Calculated properties

| Compound | Symmetry | System | Functional | Result |
|---|---|---|---|---|
| Sn(IO3)4 | No. 2 | F_{O}, on the 2i (0.27, 0.14, 0.55) site | DD-RSH-CAM | (1+/1-) charge transition level above the VBM 3.51 eV; (1+/1-) charge transition level below the CBM 1.96 eV |
| Y(BH4)3 | Fm-3c | interstitial Y | r2SCAN with HSE06 band edges | no-phonon line energy for electron trapping by the defect in charge state +3 3.34 eV; relaxation energy for electron capture in charge state +3 0.74 eV; mean energy of the phonons coupled to electron capture by a center of charge +3 79 meV; classical ΔEb for nonradiative electron capture at charge +3 2.30 eV; emission peak energy for radiative electron capture in charge state +3 2.60 eV; full width at half maximum of the emission band at 300 K for electron capture at charge +3 0.60 eV |